Calculated properties

Task: estimate the PET-OMAD-S (machine-learned potential) result for orthorhombic WP ((001) plane strained biaxially by +3%) (remark: without LO-TO splitting).
Answer: highest Γ-point phonon frequency 413 1/cm